Simulation summary

crystal & system & theory & remark & isotropic ¹⁷O hyperfine coupling [MHz] & principal ¹⁷O hyperfine value (smallest in size) [MHz] & principal ¹⁷O hyperfine value (middle in size) [MHz] & principal ¹⁷O hyperfine value (largest in size) [MHz] \\
\hline
amorphous form of InGaZnO$_{4}$ & O atom (neighbours Zn at 1.87 Å (which has 4 O), Zn at 2.01 Å (4 O), Zn at 2.07 Å (6 O), In at 2.14 Å (6 O); 2.59 Å from the defect) at interstitial H (charge 0; as H on metal; nearest metals Zn at 1.9 Å, In at 2.7 Å, Ga at 2.9 Å, Ga at 3.2 Å and In at 3.2 Å) & LAK on r2SCAN geometries & a learned potential made the glass; the structure isn't a minimum in HSE06; this form is never the stable one in HSE06 & -18.0 & -9.5 & -9.7 & -34.7 \\